First-principles data

With vdW-DF2, we obtain for AlCl3 on the bare ruthenium (10-10) surface (not dissociated, surface concentration 1.09E14 cm-2) a shortest bond from adsorbate Al to surface Ru of 2.54 Å.